Relaxed structures from a DFT study of As on Al's site at the As core of the 90° Shockley partial in AlAs (F-43m)

They can include metastable forms and reference structures, such as a clean host or a free molecule. Learned potentials proposed many of the starting structures, and made any amorphous part.

The defect in the dipole's cell (Al287As289, charge -1, net moment 1 μB), relaxed in r2SCAN:
576
Lattice="19.6482 -19.728 0.0167 22.0094 19.728 -0.0284 0 0 16.0645" pbc="T T T"
Al 22.729 -16.018 0.014
As 15.681 -13.556 0.012
As 22.634 -13.556 0.009
Al 18.008 -12.732 0.012
As 10.992 -10.258 0.025
As 17.986 -10.267 0.01
Al 20.311 -9.446 0.008
As 20.356 -6.984 0.009
As 27.241 -6.986 0.004
Al 22.678 -6.153 0.006
Al 29.548 -6.188 0.016
Al 8.613 -6.122 0.019
Al 15.724 -6.149 0.004
As 8.518 -3.666 0.019
As 15.856 -3.694 0.001
As 22.817 -3.691 0.007
As 29.609 -3.717 0.019
Al 3.813 -2.858 0.007
Al 18.219 -2.875 0.01
Al 25.147 -2.857 0.003
As 18.574 -0.433 0.005
Al 1.094 0.42 0.014
Al 7.927 0.406 0.04
Al 20.891 0.42 0.008
Al 27.83 0.48 0.019
As 35.468 2.832 0.007
As 21.195 2.873 0.007
As 28.224 2.906 0.019
Al 16.686 3.744 0.004
Al 23.526 3.714 0.019
Al 37.792 3.706 -0.014
As 30.646 6.142 0.045
As 16.759 6.185 0.004
As 23.637 6.175 0.008
Al 19.052 6.996 0.001
Al 25.966 6.996 0.021
Al 32.989 6.979 0.008
As 19.072 9.448 -0.005
As 26.001 9.46 0.004
Al 14.462 10.206 -0.006
Al 21.37 10.284 -0.008
Al 28.329 10.284 0.016
As 14.437 12.655 0.005
As 21.326 12.744 -0.021
As 28.301 12.75 -0.006
Al 23.632 13.573 -0.017
Al 31.917 -2.979 0.137
As 3.431 -0.412 0.072
Al 30.626 3.663 0.113
Al 13.967 0.611 0.258
As 32.494 -0.59 0.668
Al 11.643 0.606 1.364
As 34.767 -0.616 1.745
As 12.26 -3.577 1.862
As 10.963 2.934 1.922
As 16.969 -16.843 2.015
Al 19.283 -16.014 2.019
As 19.173 -13.556 2.018
As 26.064 -13.52 1.992
Al 14.477 -12.76 2.022
Al 21.486 -12.732 2.017
As 14.48 -10.277 2.016
As 21.459 -10.273 2.014
As 28.337 -10.27 1.997
Al 30.649 -9.509 2.004
Al 9.831 -9.397 2.04
Al 16.818 -9.447 2.02
Al 23.766 -9.438 2.014
As 30.638 -7.073 2.011
As 16.865 -6.978 2.024
As 23.804 -6.981 2.014
As 9.844 -6.904 2.026
Al 19.206 -6.161 2.019
Al 26.114 -6.162 2.014
Al 12.196 -6.061 1.956
As 5.031 -3.665 2.023
As 19.345 -3.7 2.026
As 26.223 -3.703 2.019
Al 35.152 -3.047 1.975
Al 21.689 -2.86 2.018
Al 28.532 -2.887 2.043
Al 14.705 -2.822 1.992
As 22.002 -0.409 2.021
As 28.851 -0.431 2.015
Al 17.538 0.396 2.041
Al 24.349 0.43 2.008
Al 39.303 0.43 1.966
As 4.223 2.874 2.001
As 17.77 2.854 2.008
As 24.69 2.883 2.021
Al 34.185 3.587 2.02
Al 20.07 3.698 2.019
Al 6.486 3.76 1.964
Al 13.231 3.791 1.971
As 34.15 6.087 2.005
As 13.294 6.228 2.001
As 20.182 6.158 2.008
As 27.136 6.169 2.032
Al 8.713 7.017 1.957
Al 15.604 6.98 2.004
Al 22.49 6.999 2.015
As 15.614 9.426 2.004
As 22.526 9.462 2.002
As 29.516 9.456 2.028
Al 17.909 10.25 1.997
Al 24.841 10.296 2.009
As 17.867 12.705 1.985
As 24.813 12.76 1.995
Al 20.155 13.55 1.984
Al 27.134 13.598 2.003
As 20.028 16.009 1.962
Al 22.316 16.854 1.971
As 21.977 19.308 1.982
Al 32.942 -6.329 2.056
As 32.912 -3.908 2.137
Al 7.357 -2.788 2.06
As 15.262 -0.427 2.068
Al 4.639 0.427 2.055
As 31.762 2.804 2.145
Al 27.057 3.7 2.053
Al 29.485 6.969 2.065
As 7.019 -0.339 2.18
Al 31.14 0.414 2.421
As 11.784 -0.39 3.678
Al 11.2 -2.762 3.93
As 38.105 -0.424 3.919
Al 35.713 0.401 3.898
As 20.438 -16.848 4.025
Al 22.74 -16.02 4.028
As 15.673 -13.572 4.025
As 22.631 -13.563 4.024
Al 18.001 -12.742 4.025
Al 24.929 -12.734 4.016
As 10.994 -10.279 4.039
As 17.983 -10.279 4.023
As 24.893 -10.281 4.019
Al 20.307 -9.454 4.022
Al 27.196 -9.475 4.01
Al 13.318 -9.405 4.018
As 20.355 -6.993 4.023
As 27.2 -7.034 4.021
As 13.342 -6.914 3.997
Al 29.507 -6.278 4.023
Al 22.673 -6.155 4.023
Al 15.704 -6.127 4.031
Al 8.686 -6.005 4.036
As 29.526 -3.857 4.036
As 36.283 -3.777 4.01
As 15.808 -3.661 4.041
As 22.808 -3.698 4.025
As 8.713 -3.489 4.039
Al 3.791 -2.868 4.019
Al 18.195 -2.861 4.033
Al 25.129 -2.861 4.035
As 3.436 -0.416 4.016
As 25.434 -0.411 4.022
Al 1.114 0.424 3.997
Al 14.081 0.385 4.04
As 35.435 2.848 4.012
As 14.32 2.856 3.964
As 21.206 2.872 4.025
As 7.559 3.016 3.998
Al 16.621 3.669 4.002
Al 23.537 3.712 4.028
Al 37.777 3.691 3.99
Al 9.861 3.786 3.951
As 16.728 6.125 4
As 9.856 6.231 3.959
As 23.648 6.179 4.022
Al 12.154 7.015 4.003
Al 19.027 6.964 4.01
Al 25.976 7.013 4.033
Al 32.988 6.953 4.026
As 19.06 9.422 3.997
As 12.15 9.452 4.006
As 26.022 9.486 4.018
Al 14.467 10.199 4.019
Al 21.358 10.269 4.005
Al 28.355 10.325 4.027
As 14.451 12.634 4.036
As 21.319 12.729 3.989
As 28.361 12.813 4.008
Al 16.721 13.496 4
Al 23.622 13.563 3.996
As 23.496 16.021 3.98
Al 18.875 16.852 3.965
Al 31.785 -3.027 4.149
As 18.561 -0.418 4.093
Al 20.898 0.418 4.051
Al 27.78 0.383 4.068
As 28.211 2.84 4.069
As 30.649 6.101 4.09
Al 30.617 3.607 4.166
Al 8.04 0.616 4.273
As 31.471 -0.652 4.57
Al 10.36 0.602 5.384
Al 39.288 0.416 5.94
As 10.973 2.934 5.937
As 16.949 -16.855 6.028
Al 19.27 -16.026 6.032
As 19.164 -13.565 6.035
As 26.062 -13.521 6.038
Al 14.503 -12.735 6.035
Al 21.479 -12.742 6.033
As 14.491 -10.261 6.022
As 21.449 -10.281 6.032
As 28.342 -10.273 6.016
Al 30.651 -9.498 6.033
Al 9.829 -9.406 6.045
Al 16.827 -9.445 6.03
Al 23.757 -9.448 6.024
As 30.646 -7.06 6.037
As 16.875 -6.983 6.026
As 23.79 -6.994 6.032
As 9.842 -6.911 6.04
Al 19.212 -6.164 6.031
Al 26.1 -6.183 6.031
Al 12.191 -6.064 6.024
As 5.005 -3.696 6.02
As 19.351 -3.708 6.031
As 26.2 -3.736 6.046
As 12.248 -3.576 6.024
Al 35.137 -2.951 6.011
Al 21.693 -2.867 6.038
Al 28.497 -2.905 6.032
Al 7.32 -2.806 6.029
As 28.939 -0.519 5.996
As 34.853 -0.489 5.973
As 22.024 -0.419 6.042
Al 24.347 0.431 6.035
As 4.213 2.878 6.025
As 17.74 2.855 6.02
As 24.678 2.886 6.041
Al 13.262 3.717 5.98
Al 20.055 3.689 6.024
Al 6.486 3.758 6.031
As 34.189 6.139 6.033
As 13.289 6.169 5.995
As 20.171 6.153 6.02
As 27.129 6.174 6.043
Al 15.601 6.934 6.008
Al 8.715 7.009 5.979
Al 22.482 6.991 6.024
As 15.629 9.371 5.999
As 22.518 9.454 6.015
As 29.512 9.46 6.039
Al 17.916 10.224 6.005
Al 24.833 10.285 6.021
As 17.89 12.674 5.988
As 24.799 12.747 6.006
Al 20.165 13.551 5.994
Al 27.12 13.576 6.008
As 20.047 16.014 5.971
Al 22.33 16.861 5.987
As 21.998 19.318 5.975
Al 32.952 -6.306 6.059
As 32.923 -3.871 6.118
Al 14.663 -2.8 6.066
As 6.743 -0.408 6.103
Al 4.47 0.416 6.062
Al 17.36 0.409 6.08
Al 27.036 3.705 6.052
Al 34.249 3.664 6.064
Al 29.476 6.976 6.074
As 14.977 -0.354 6.189
As 31.925 2.782 6.186
Al 32.584 0.379 6.44
As 10.215 -0.407 7.682
Al 10.836 -2.786 7.937
Al 35.969 0.376 7.933
As 20.429 -16.852 8.041
Al 22.728 -16.021 8.045
As 15.677 -13.563 8.046
As 22.632 -13.559 8.041
Al 18.004 -12.736 8.045
Al 24.921 -12.696 8.032
As 17.982 -10.272 8.043
As 24.901 -10.247 8.033
Al 27.212 -9.451 8.022
Al 13.323 -9.434 8.034
Al 20.307 -9.449 8.042
As 13.368 -6.959 8.011
As 20.351 -6.988 8.046
As 27.238 -6.999 8.034
Al 15.72 -6.153 8.035
Al 22.672 -6.156 8.044
Al 29.548 -6.211 8.042
Al 8.611 -6.123 8.049
As 29.615 -3.753 8.049
As 36.314 -3.823 7.974
As 8.516 -3.667 8.05
As 15.852 -3.697 8.032
Al 3.813 -2.859 8.038
Al 18.213 -2.876 8.039
As 18.566 -0.433 8.031
As 25.453 -0.406 8.041
As 38.277 -0.442 7.992
Al 1.096 0.419 8.046
Al 20.881 0.421 8.025
Al 27.819 0.406 7.961
As 7.622 2.878 8.012
As 21.191 2.873 8.036
As 14.399 3.006 8.016
Al 16.686 3.742 8.032
Al 23.522 3.714 8.041
Al 37.787 3.7 8.024
Al 9.877 3.763 7.952
As 9.849 6.206 7.982
As 16.756 6.182 8.029
As 23.633 6.175 8.037
Al 12.157 6.97 8.004
Al 19.05 6.994 8.03
Al 25.962 6.996 8.047
Al 32.978 6.959 8.04
As 12.156 9.407 8.008
As 19.07 9.446 8.023
As 25.998 9.461 8.034
Al 14.48 10.138 8.005
Al 21.368 10.283 8.022
Al 28.327 10.282 8.044
As 14.483 12.561 7.991
As 21.326 12.742 8.009
As 28.299 12.749 8.024
Al 16.74 13.459 7.992
Al 23.631 13.573 8.015
As 23.512 16.031 8
Al 18.904 16.823 7.989
As 10.987 -10.274 8.057
As 22.809 -3.697 8.055
Al 25.136 -2.856 8.052
As 3.434 -0.413 8.104
Al 7.925 0.403 8.071
As 35.467 2.816 8.058
As 28.208 2.855 8.051
Al 30.612 3.591 8.146
As 30.646 6.091 8.078
Al 31.942 -3.066 8.204
Al 13.966 0.608 8.287
As 32.419 -0.65 8.798
Al 11.643 0.602 9.396
As 34.738 -0.667 9.79
As 12.258 -3.578 9.893
As 16.978 -16.844 10.048
As 26.061 -13.525 10.024
Al 21.489 -12.731 10.048
As 14.476 -10.281 10.049
As 21.462 -10.272 10.047
As 28.332 -10.284 10.026
Al 30.647 -9.55 10.032
Al 23.77 -9.437 10.046
As 30.651 -7.121 10.024
As 23.811 -6.981 10.049
Al 32.989 -6.505 10.038
Al 26.124 -6.167 10.042
Al 12.194 -6.062 9.986
Al 35.165 -3.102 9.988
Al 28.56 -2.886 10.047
Al 14.702 -2.822 10.022
As 28.791 -0.435 10.033
Al 24.288 0.441 10.018
Al 39.328 0.43 10.011
As 4.222 2.872 10.032
As 10.962 2.929 9.955
As 17.766 2.858 10.042
Al 20.067 3.699 10.049
Al 6.484 3.756 9.997
Al 13.23 3.785 10.004
As 34.144 6.078 10.04
As 13.294 6.221 10.033
As 20.178 6.159 10.041
Al 8.709 7.005 9.99
Al 15.608 6.961 10.038
Al 22.486 7 10.045
As 15.621 9.401 10.038
As 22.522 9.463 10.034
Al 17.911 10.239 10.032
Al 24.838 10.296 10.04
As 17.876 12.693 10.023
As 24.81 12.76 10.027
Al 20.162 13.543 10.02
Al 27.132 13.598 10.034
As 20.046 16.001 10.005
Al 22.329 16.851 10.01
As 21.996 19.306 10.023
Al 19.289 -16.012 10.052
As 19.177 -13.554 10.05
Al 14.473 -12.765 10.055
Al 16.814 -9.45 10.052
Al 9.828 -9.399 10.067
As 16.86 -6.981 10.057
As 9.842 -6.905 10.055
Al 19.199 -6.163 10.053
As 32.994 -4.133 10.087
As 5.03 -3.666 10.056
As 19.331 -3.702 10.061
As 26.249 -3.71 10.066
Al 21.67 -2.861 10.052
Al 7.357 -2.789 10.091
As 15.261 -0.427 10.099
As 21.958 -0.408 10.051
Al 4.641 0.426 10.088
Al 17.536 0.399 10.072
As 24.675 2.888 10.051
Al 34.179 3.576 10.061
Al 27.045 3.699 10.06
As 27.131 6.168 10.056
Al 29.483 6.961 10.083
As 29.515 9.45 10.053
As 7.02 -0.341 10.213
As 31.756 2.752 10.203
Al 31.036 0.379 10.6
As 11.787 -0.39 11.711
Al 35.72 0.401 11.897
Al 24.938 -12.723 12.048
Al 27.217 -9.456 12.039
Al 13.318 -9.4 12.049
As 27.248 -6.999 12.046
As 13.34 -6.91 12.028
Al 29.583 -6.288 12.039
As 36.288 -3.786 12.042
Al 11.201 -2.762 11.963
As 25.346 -0.407 12.037
As 38.109 -0.426 11.95
Al 1.127 0.428 12.035
Al 27.639 0.445 11.988
As 14.32 2.857 11.999
As 35.449 2.852 12.04
As 7.558 3.014 12.031
Al 16.621 3.671 12.042
Al 37.788 3.698 12.018
Al 9.86 3.781 11.984
As 16.726 6.128 12.047
As 9.854 6.226 11.992
Al 12.155 7.003 12.038
Al 19.027 6.962 12.047
As 12.153 9.438 12.041
As 19.058 9.42 12.038
As 26.021 9.486 12.047
Al 21.358 10.266 12.042
As 21.32 12.726 12.029
As 28.361 12.813 12.037
Al 16.729 13.484 12.036
Al 23.623 13.561 12.032
As 23.501 16.019 12.02
Al 18.881 16.849 11.997
As 20.445 -16.845 12.058
Al 22.746 -16.014 12.061
As 15.678 -13.566 12.057
As 22.638 -13.555 12.056
Al 18.005 -12.739 12.056
As 10.992 -10.27 12.069
As 17.986 -10.276 12.055
As 24.91 -10.265 12.05
Al 20.31 -9.452 12.054
As 20.355 -6.992 12.054
Al 22.673 -6.156 12.052
Al 15.701 -6.125 12.063
Al 8.686 -6.005 12.067
As 29.652 -3.819 12.059
As 15.802 -3.659 12.074
As 22.8 -3.699 12.054
As 8.713 -3.488 12.072
Al 3.795 -2.869 12.055
Al 18.186 -2.858 12.066
Al 25.118 -2.864 12.052
As 31.928 -2.882 12.078
As 3.444 -0.417 12.052
As 18.55 -0.415 12.129
Al 14.084 0.385 12.075
Al 20.882 0.423 12.09
As 21.201 2.875 12.059
As 28.198 2.865 12.09
Al 23.529 3.718 12.058
As 30.644 6.118 12.115
As 23.645 6.183 12.053
Al 25.974 7.014 12.059
Al 32.987 6.966 12.052
Al 14.479 10.159 12.061
Al 28.355 10.326 12.052
As 14.472 12.586 12.071
Al 30.618 3.632 12.189
Al 8.041 0.615 12.306
As 30.966 -0.568 13.011
Al 10.361 0.602 13.418
As 34.763 -0.47 13.929
As 28.341 -10.27 14.049
As 26.218 -3.738 14.049
Al 35.126 -2.926 14.01
As 28.706 -0.478 13.968
Al 39.293 0.421 13.965
As 10.975 2.935 13.971
Al 13.264 3.719 14.016
As 13.289 6.171 14.034
Al 8.715 7.011 14.011
Al 17.914 10.227 14.046
As 17.884 12.678 14.034
As 24.802 12.745 14.041
Al 20.162 13.551 14.032
Al 27.122 13.575 14.041
As 20.039 16.015 14.01
Al 22.326 16.861 14.023
As 22 19.32 14.005
As 16.956 -16.85 14.056
Al 19.276 -16.022 14.063
As 19.169 -13.561 14.066
As 26.062 -13.518 14.071
Al 14.518 -12.712 14.065
Al 21.483 -12.737 14.065
As 21.456 -10.277 14.063
As 14.499 -10.243 14.053
Al 30.651 -9.51 14.066
Al 9.831 -9.398 14.076
Al 16.834 -9.436 14.062
Al 23.764 -9.444 14.055
As 30.642 -7.068 14.08
As 16.878 -6.975 14.057
As 23.801 -6.99 14.058
As 9.843 -6.906 14.072
Al 32.943 -6.341 14.06
Al 19.214 -6.16 14.062
Al 26.114 -6.187 14.056
Al 12.192 -6.061 14.057
As 32.906 -3.887 14.121
As 5.008 -3.697 14.055
As 19.349 -3.704 14.061
As 12.248 -3.574 14.058
Al 21.688 -2.864 14.066
Al 28.518 -2.923 14.056
Al 7.322 -2.806 14.063
Al 14.663 -2.798 14.102
As 6.746 -0.407 14.139
As 22.015 -0.415 14.08
Al 4.474 0.418 14.098
Al 17.361 0.411 14.121
Al 24.329 0.447 14.075
As 4.214 2.88 14.059
As 17.741 2.856 14.058
As 24.673 2.896 14.073
Al 20.056 3.69 14.061
Al 27.026 3.719 14.08
Al 34.281 3.718 14.084
Al 6.487 3.76 14.064
As 20.173 6.153 14.057
As 27.127 6.184 14.073
As 34.204 6.181 14.059
Al 15.598 6.945 14.058
Al 22.484 6.991 14.06
Al 29.472 6.995 14.099
As 15.622 9.388 14.068
As 22.52 9.454 14.051
As 29.51 9.474 14.068
Al 24.836 10.283 14.055
As 14.977 -0.352 14.226
As 31.95 2.898 14.217
Al 32.546 0.507 14.494
As 10.217 -0.406 15.716
Al 35.933 0.389 15.902
As 13.372 -6.951 16.044
As 36.264 -3.798 16.006
Al 10.838 -2.785 15.972
As 38.246 -0.433 15.998
As 7.624 2.882 16.045
Al 9.879 3.77 15.985
As 9.852 6.215 16.014
Al 12.159 6.983 16.041
As 12.154 9.426 16.049
Al 16.723 13.481 16.026
As 23.511 16.032 16.033
Al 18.873 16.832 16.013
As 20.429 -16.85 16.075
Al 24.924 -12.692 16.066
As 24.904 -10.242 16.067
Al 13.328 -9.424 16.067
Al 27.215 -9.442 16.059
As 25.488 -0.402 16.052
As 14.4 3.008 16.051
